Simulation summary

| compound | symmetry | system | theory | remark | surface energy [J/m2] |
|---|---|---|---|---|---|
| K2CdSbH | P21/m | (100) surface, 14.1 Å film | HSE06 | - | 0.14 |
| tetragonal TaV2Mn3 intermetallic | P4/mmm | (110) surface, film 8.2 angstroms in thickness | PBEsol | doubtful | 3.20 |
| monoclinic CaKBrI2 | P21/m | (010) surface, film 9.1 angstroms in thickness | HSE03 | doubtful: it includes the strain energy of another functional's geometry | 0.17 |
| FePt | C2/m | (100) surface, 8.6 Å film | vdW-DF2 | doubtful: it includes the strain energy of another functional's geometry | 1.32 |
| O3-TiNaS2 | - | (11-20) surface, film 6.9 angstroms in thickness | SevenNet-l3i5 (machine-learned potential) | - | 0.44 |
| monoclinic La3Ni7Cu2 intermetallic | C2/m | (100) surface, film 12.3 angstroms in thickness | LDA | doubtful: it includes the strain energy of another functional's geometry | 1.65 |
| Pt2Pd5 | C2/m | (001) surface, 18.2 Å film | WC | doubtful: it includes the strain energy of another functional's geometry | 2.14 |
| rhombohedral Mg4PdZn2 intermetallic | R-3m | (0001) surface, film 21.6 angstroms in thickness | BEEF-vdW | doubtful: it includes the strain energy of another functional's geometry | 0.76 |
| rhombohedral Zr2Ni3Sn2 intermetallic | R3m | (11-20) surface, film 4.3 angstroms in thickness | HISS | doubtful: it includes the strain energy of another functional's geometry | 1.88 |
| orthorhombic Sc6ZnAl5 intermetallic | Cmmm | (010) surface, film 21.2 angstroms in thickness | PBEsol | - | 1.47 |
| orthorhombic zirconium rhodium germanide ZrRhGe | Pnma | (010) surface, film 4.0 angstroms in thickness | PET-MAD-S 1.6 (machine-learned potential) | - | 2.00 |
| trigonal Ni2CuIn2 intermetallic | P-3m1 | (10-10) surface, film 7.1 angstroms in thickness | N12 | doubtful: it includes the strain energy of another functional's geometry | 1.51 |
| cubic barium iridium oxide Ba2IrO6 | Fm-3m | (110) surface, film 5.7 angstroms in thickness | r²SCAN | - | 0.44 |
| tetragonal MoCo3Al2 intermetallic | P4/mmm | (110) surface, film 7.7 angstroms in thickness | PBEsol | - | 2.73 |
| orthorhombic TiV5 intermetallic | Cmmm | (100) surface, film 8.6 angstroms in thickness | rVV10 | doubtful: it includes the strain energy of another functional's geometry | 2.49 |
| SrLaCu2As2 | P-3m1 | (11-20) surface, 4.2 Å film | r²SCAN+SOC | doubtful: it includes the strain energy of another functional's geometry | 1.08 |